HSE06 (relaxed in HSE06) gives H interstitial in amorphous In-W-Zn-O (In:W:Zn = 3:1:2) (N = 155 atoms, sample 5, E_F − E_CBM = 0, with respect to ½H2) (remark: a learned potential made the glass; not checked against measurements) a formation energy at the most stable site (charge +1) of -0.58 eV and a formation energy at the most stable site (charge -1, counting only the hydride at -1) of -0.05 eV.
HISS predicts that H interstitial in amorphous In-Ga-Sn-O (In:Ga:Sn = 4:1:1) (N = 155 atoms, sample 5, E_F − E_CBM = 0, with respect to ½H2) (remark: a learned potential made the glass; not checked against measurements; includes a lasting rearrangement of the glass) has a formation energy at the most stable site (charge -1, as a hydroxyl beside two trapped electrons) of 0.44 eV.